Simulation summary

Calculations on the reaction Hf(NMe2)4 → C8H23HfN4* + H* (by C-H scission; Hf(NMe2)4 = tetrakis(dimethylamido)hafnium) at a full inhibitor layer of acetic acid (bound by AcOH → C2H3O2* + ½ H2; 7.4 per nm²), less one molecule per cell, on bare tungsten(110) (surface cell area 1.48 nm², p = 10 Pa) with transition-state theory on r2SCAN+rVV10 (remark: not checked against measurements; a product has no bond to the surface, and might desorb; assumes that the H is carried off; with estimated vibrations) yield a log10 of the net rate per site in s⁻¹ at 150 °C, ignoring competing reactions of -25.2, a log10 of the net rate per site in s⁻¹ at 250 °C, ignoring competing reactions of -21.7 and a log10 of the net rate per site in s⁻¹ at 350 °C, ignoring competing reactions of -19.3.